When Ga4NiSc (Cmcm) is calculated with r2SCAN meta-GGA, the mean Bader basin volume (Sc) is 11.8 Å³, the mean Bader basin volume (Ni) is 14.5 Å³ and the mean Bader basin volume (Ga) is 17.1 Å³.
We ran r2SCAN meta-GGA on Y6SeO12 (R-3) and found that its elastic constant (C11) is 255 GPa, its elastic constant (C12) is 123 GPa, its elastic constant (C13) is 99.3 GPa, its elastic constant (C33) is 251 GPa, its elastic constant (C44) is 80.2 GPa and its elastic constant (C14) is -4.9 GPa.
We ran r2SCAN meta-GGA on AlPt9Hf2 (P4/mmm) and found that its theoretical band gap is 0.00 eV.
We ran r2SCAN meta-GGA on Ba2In2O5 (barium indate) (C2/m) and found that its electron density of states mass is 0.34 m_e, its effective density of conduction states at 300 K is 4.9e+18 per cm³, its distance to the next conduction band is 3.37 eV, its hole mass is 2.9 m_e, its hole density of states mass is 9.1 m_e and its effective density of valence states at 300 K is 6.9e+20 per cm³.
When Li3Fe2RhO6 (C2/m) is calculated with r²SCAN+U, the distance to the next valence band of its spin is 0.00 eV.
We ran r2SCAN meta-GGA on Ru2SrO6 (P-31m) and found that its shear modulus is 43.0 GPa, its Young's modulus is 113 GPa, its Poisson ratio is 0.32, its density is 5.17 g/cm³, its hydrostatic bulk modulus is 91.9 GPa and its universal anisotropy index is 1.0.
We ran r²SCAN+U+rVV10 on VHgCl3 (P-1) and found that its magnetisation is 0.21 T and its spin polarisation at Fermi level is 90 %.
We ran r2SCAN meta-GGA on Rh3TaLa2As4 (P-4m2) and found that its sizes of spin moments (with spin-orbit coupling, Ta) is 0.34 μB and its net spin moment (with spin-orbit coupling) is 0.77 μB per formula unit.